Ge6TeSe3S2 (P1) by PET-MAD-S 1.6 (machine-learned potential) (remark: doubtful: it relaxed to a cell whose proportions differ from the given one's by over 8%) -> formation energy per atom -0.1 eV/atom
monoclinic Al1 Ga1 In1 Sb3 (Pm, monoclinic), Pb_Al center (site 2 of 2), site fraction 1/4 by AM05 (remark: doubtful: it includes the strain energy of another functional's geometry) -> substitutional energy 0.8 eV
tetragonal Ca1 Ge2 Pt1 Zn1 (I-4m2, tetragonal), Cd_Ca center, site fraction 1/5 by DFT-r2SCAN -> a 4.272 angstrom, length of lattice vector c 10.34 angstrom, ⟨d⟩ from the doped site to its 16 NNs 3.315 angstrom, ΔV_atom/V_atom 1.201 %
SrRhZn (Pnma), (010) surface, 9.0 Å film by optB88-vdW (remark: doubtful: it includes the strain energy of another functional's geometry) -> surface energy σ 1.0 J/m²
rhombohedral Ag1 Au2 Ga1 Sc4 (11-20) (R-3m, rhombohedral), thickness t = 4.7 Å by DFT-r2SCAN -> DOS near EF (about ±0.2 eV) 0.835 states/eV per atom
trigonal Hf1 K3 Nb2 O9 (P-3m1, trigonal), Nb_i⁰ center, 30-atom supercell, referenced to the pure elements by DFT-PBEsol -> E_f -0.6 eV
monoclinic Al1 As4 Ga5 N2 (Cm, monoclinic), S_N center (site 1 of 2), site fraction 1/6 by DFT-r2SCAN -> substitutional energy -1.0 eV
NbCl3Br (C2/m) by DFT (LDA) (remark: doubtful: it includes the strain energy of another functional's geometry) -> formation energy per atom -1.5 eV/atom
Hf2Nb2TiC5 (R3m), neutral Hf vacancy (site 2 of 2), 40-atom cell by DFT-PBEsol -> DOS near EF (about ±0.4 eV) 0.248 states/eV per atom
Se8 Sn3 Te1, 2D slab by DFT-PBEsol -> VBM depth below vacuum 5.6 eV
rhombohedral H1 Hf1 I1 Te1 (R3m, rhombohedral), 2D slab, layer count 1 by DFT (LDA) -> cleaving energy 0.2 J/m²
HfCrAl4 (Pmma), (001) surface, 6.6 Å film by DFT-r2SCAN (remark: doubtful) -> DOS spin polarization near EF -4.58 %
monoclinic Al2 As4 Sr3 (C2/m, monoclinic) by PET-OMat-S (machine-learned potential) -> G_VRH 17.09 GPa, Hill Young's modulus EH 44.29 GPa, highest phonon frequency at q = 0 for the cell used in the calculation 362.4 cm⁻¹, νH 0.296, vL (polycrystal) 3.767 km s⁻¹, transverse wave speed cT in a polycrystalline solid 2.029 km s⁻¹
rhombohedral Fe7 Nb6 (R-3m, rhombohedral), Hf_Nb center (8-fold site), doped with 16.7% hafnium by SCAN+rVV10 -> DOS near EF (about ±0.4 eV) 0.890 states/eV per atom, DOS spin polarization near EF -7.23 %, M_tot per cell 9.903 Bohr magnetons, maximum spin magnetic moment on a single atom 1.973 Bohr magnetons
monoclinic Al1 In1 Se2 (C2/c, monoclinic) by DFT-r2SCAN -> formation energy per atom -0.8 eV/atom
cubic Ba1 Si1 Sr1 (110) (F-43m, cubic), thickness t = 10.9 Å by MS-B86bl -> EA 2.0 eV
rhombohedral LiInSe2 (lithium selenoindate) (R-3m, rhombohedral) by HSEsol -> calculated Eg^dir 1.803 eV [lab value: LiInSe2 (Pna21): band gap = 2.85 eV]
rhombohedral O1 Zr3 (R-3c, rhombohedral), B_O center, site fraction 1/8 by DFT-PBEsol -> substitutional energy 5.5 eV
Hf2 S3 Se1, 2D slab by HSEsol -> VBM depth below vacuum 6.7 eV
monoclinic Al3 In2 N5 (100) (C2, monoclinic), thickness t = 14.6 Å by PET-OMat-S (machine-learned potential) -> surface energy σ 2.4 J/m²
tetragonal In5 Ir1 (I4/mcm, tetragonal) by DFT-PBEsol -> V/N 22 Å³ per atom
monoclinic Mo8 Nb1 W2 (110) (C2/m, monoclinic), thickness t = 8.3 Å by DFT-PBEsol -> WF 4.2 eV
cubic Fr2 H6 Pd1 (Fm-3m, cubic), H_i⁰ center, supercell of 36 atoms by r2SCAN+D3(BJ) -> M_tot per cell 1 Bohr magnetons
tetragonal Cl6 Po1 Rb2 (101) (I4/m, tetragonal), thickness t = 17.9 Å by HSEsol -> calculated E_gap 4.3 eV